Calculated properties

PBE+D3(BJ) run on Cs4Ag3AuO4 (Fmm2) finished: mean atomic volume = 27.0 Å3/atom
r²SCAN run on Ti2Pd3 (Cmcm), Ag substituting for Pd (next to 4 Pd and 8 Ti), 8.33% Ag finished: unit-cell edge length a = 14.34 angstrom, unit-cell parameter b = 4.701 angstrom, c = 4.627 angstrom, average bond length at the dopant site (12 nearest neighbors) = 2.859 angstrom, relative variation of the volume per atom = 0.894 %
PBE+D3(BJ) run on beta-gallium telluride, sheet, 2 layers thick finished: energy of cleavage = 0.31 J/m²
GGA-PBEsol run on tetragonal Zr2GeSiO8 (P-4m2), Sb-for-Zr substitution, on 1 of 4 sublattice sites finished: c = 7.957 angstrom, average bond length at the dopant site (4 nearest neighbors) = 1.962 angstrom, relative variation of the volume per atom = -4.215 %
rev-vdW-DF2 run on Mg3ZnSi4N8 (R-3m) finished: computed bandgap energy = 2.56 eV
r²SCAN run on monoclinic Y3In2Al2GaN8 (Cm), neutral Y antisite on the In site (site 2 of 2), 32-atom supercell, referenced to the pure elements finished: energy of formation = -3.98 eV
GGA-PBE run on cobalt, (111) film, ca. 8 Å thick, outermost cobalt exchanged for nickel finished: density of states N(E) averaged over approximately E_F ± 0.2 eV = 1.396 states/eV per atom, degree of spin polarisation around E_F = -76.96 %, largest local magnetic moment (spin contribution) = 1.692 μB
r²SCAN run on monoclinic ordered FeGe0.5Si0.5 (P2_1), (100)-oriented surface, 4.6 Å thick layer finished: vacuum work function = 4.62 eV
PBE+D3(BJ) run on monoclinic WSSe (Cm), sheet, layer number N = 1 finished: energy of cleavage = 0.60 J/m²
HSE06@PBE run on CuPt-ordered In0.5Ga0.5P (R3m) finished: computed bandgap energy = 1.40 eV [measured: band gap 1.85 eV (CuPt-ordered, 298 K, ordered alloy, smallest gap observed)]
GGA-PBEsol run on tetragonal intermetallic Pd5Pt3 (I4/mmm) finished: mean atomic volume = 14.7 Å3/atom
PET-MAD-S 1.6 (machine-learned potential) run on monoclinic tetratantalum hafnium pentacarbide (C2/m), (100)-oriented surface, 18.3 Å thick layer finished: surface energy γ = 3.74 J/m²
RPBE run on trigonal TiMoC (titanium molybdenum carbide) (P3m1) (remark: doubtful: it includes the strain energy of another functional's geometry) finished: ΔH_f = -0.50 eV/atom
PBE+D3(BJ) run on 1T-HfS2 (P-3m1), sheet, 3 layers finished: energy of cleavage = 0.42 J/m²
GGA-PBEsol run on In2Al3PAs4 (Imm2), (010) surface, 6.2 Å film finished: ionization potential = 5.08 eV
WC run on monoclinic ordered Ge0.5Si2.5N4 (Pm), C-for-N substitution (site 5 of 8), C doping level: 12.5% finished: net spin magnetization integrated over the cell = 1 μB, largest local magnetic moment (spin contribution) = 0.224 μB